First-principles data

[HSE06 hybrid DFT] HfSiO4 [I41/amd], Y on Hf's site next to Y on Hf's site, in its lowest form at each charge (remark: not checked against measurements): charge-state -1 relaxation volume, Fermi level pinned to the valence band edge = 18.5 Å³, relaxation volume ΔV_rel of the -1 charge state, Fermi energy at the conduction band edge = 14.5 Å³
[rev-vdW-DF2] SiH3N(CH3)2(ads) → SiH2N(CH3)2(ads) + H(ads) over F-precovered (12.3 per nm²) Ru/Si-terminated RuSi(110) of the CsCl type, simulation cell of 0.97 nm² in the surface plane (remark: the layer has a lower arrangement that the search missed; the surface itself rearranges; counts from the reactant's rearranged layer; may include a further rebuilding of the surface): r(Si···H) of the scissile bond in the transition structure = 2.91 Å, magnitude of the imaginary vibrational wavenumber at the saddle point, slab kept rigid = 545 cm⁻¹, Q_ads^TS (Bader, net) = 0.32 e, zero-point energy correction to the forward activation energy = -0.05 eV
[r2SCAN + Kubo-Greenwood on PBEsol geometries] Ni3Al [#221], Al randomly substituted for Ni, 2.9 per 100 lattice sites, i.e. 4% of the Ni sublattice, ferromagnetic initialization, static lattice, directionally averaged (remark: the extrapolation to zero broadening is over 20% unsure; spin-orbit coupling, which is left out, would probably raise it; any ferromagnetism of this host is weak, and may not be real; this functional tends to overestimate metals' moments): residual electrical resistivity of the up-spin subband alone (initial moments taken as spin up) = 26 uOhm cm, spin-resolved residual resistivity for spin opposite to the starting magnetization = 74 uOhm cm
[PBE0-D3(BJ)/SMD//B3LYP-D4] oxidation of the Si-Si bond in the silicon cluster model Si(SiH3)F2-SiH3 by H2O2 in aqueous solution, no additional explicit waters, 1 M etchant, concerted oxidation (remark: this method missed its lab check; a closed shell was kept, though an open one is lower): transition-state Gibbs free energy relative to separated reactants, formation of 2 Si-O bonds with Si-Si and O-O cleavage and H transfer at 25 °C = 112.4 kJ/mol
[r2SCAN+rVV10] Sc single atom + V_Se(top) in free-standing 1T-HfSe2 monolayer, landing site when arriving from above: Bader charge on the Sc atom = 1.14 e, r_min(Sc–Se) = 2.59 Å, r_min(Sc–Hf) = 3.10 Å
[r2SCAN+rVV10] β-Si3N4(0001) with 6.0 × 10¹⁴ F/cm² and 6.0 × 10¹⁴ NH/cm², etch step (*N)SiF3 + HF(g) + HF(g) → *NH + HF(g) + SiF4(g) (HF breaking the last Si-N back bond, with a second HF as the proton's relay; once the site has reacted with 2 HF), periodic slab with a lateral area of 1.50 nm² (remark: one edge is a state of the slab's back): position of the slab's highest filled level prior to reaction, with the vacuum level set to zero = -6.38 eV, E_LUMO − E_vac of the slab before reaction = -1.76 eV, vacuum-aligned highest occupied level of the product slab, free of gaseous products = -6.08 eV, E_LUMO − E_vac of the slab (after the step, any gaseous product desorbed) = -1.47 eV
[HSE06 on r2SCAN+rVV10 geometries] t-HfO2 (001) slab in vacuum (P42/nmc, 6 cation layers), top and bottom surfaces each with 4 H2O added per 25 Å², Miller indices of the 3.6 × 3.6 × 5.2 Å cell (remark: not checked against measurements; it may have no barrier to the lower form; only metastable): energy above the monoclinic bulk (space group P21/c), with H2O referenced to the free molecule at 0 K = 31.5 meV per cation
[harmonic transition-state theory on RPBE//rev-vdW-DF2] CH2C(O)CHC(O)O(ads) → CH2C(O)CHCO(ads) + O(ads) on the Pt(111) surface: 200 °C forward rate constant, log10(k/s⁻¹) = -2.9, 300 °C forward rate constant, log10(k/s⁻¹) = -0.1, 400 °C forward rate constant, log10(k/s⁻¹) = 1.8, log10 of the reverse rate coefficient in s⁻¹ per surface site at 300 °C, for unit coverages of the reacting species = 2.9